Computed values

Crystal	Case	Functional	Remark	Quadrupole coupling C_Q of ¹⁷O [MHz]
amorphous InGaZnO4 of low density (5.24 g/cm³)	O atom (bonded to 2 In and 1 Zn; 2.88 Å from the defect) at an O vacancy (charge 0; the missing O was bonded to 2 In, 1 Ga and 1 Zn; nearest metals Ga at 1.6 Å, Zn at 1.7 Å, In at 2.5 Å, In at 3.2 Å and Ga at 3.8 Å)	HSE06 on r2SCAN geometries	such values missed their lab check; a learned potential made the glass; the sign means little, as η is near 1	4.70